formula; space group; theory; magnetic moment per atom [μ_B/atom]
KN3H; P1; hybrid DFT (HSE06); 0.00
FeCo4Ni2CuB4; Pm; DFT (r2SCAN); 0.00
V4Mo2O15; C2/m; r²SCAN+U; 0.00
Sc8ZrN6; R-3; DFT (r2SCAN); 0.00
ScOF; Pmn21; DFT (r2SCAN); 0.00
MgAlPS; R3m; DFT (r2SCAN); 0.00
YZr2TaO8; P2/c; DFT (r2SCAN); 0.00
Bi2Te; P-3m1; r²SCAN+rVV10; 0.00
ScTiNbB6; R3m; DFT (r2SCAN); 0.00
CuFe2InSe4; I-42m; DFT (r2SCAN); 0.00
PbZrSi2Se6; P312; r²SCAN+rVV10; 0.00
LiGa6Si; Imma; r²SCAN+rVV10; 0.00
tetragonal lead titanium oxide; P4mm; DFT (r2SCAN); 0.00
MgTiRuS4; Imma; DFT (r2SCAN); 0.01
AgIn; Cmcm; r²SCAN+rVV10; 0.00
AgAuAs2Te2; P21; r²SCAN+rVV10; 0.00
SrIn2Se2S2; F222; r²SCAN+rVV10; 0.00
AgMgGaSe3; Cm; r²SCAN+rVV10; 0.00
Ni3PdPt2O9; P-3; r²SCAN+U; 0.00
Sr4La5C18; C2/m; DFT (r2SCAN); 0.00
Cs2CdGeTe4; Fddd; r²SCAN+rVV10; 0.00
Pb3La2Sn3S12; Pmc21; r²SCAN+rVV10; 0.00
CsBaGaSnTe4; P21/c; r²SCAN+rVV10; 0.00
MgZr3N4; Pm-3m; DFT (r2SCAN); 0.00